{"compound": "W2Al3Ge", "space_group": "Amm2", "method": "HSE06", "remark": "doubtful: it includes the strain energy of another functional's geometry", "energy of mixing from WGe2 and WAl2 in the I4/mmm structure [meV/atom]": -32.37}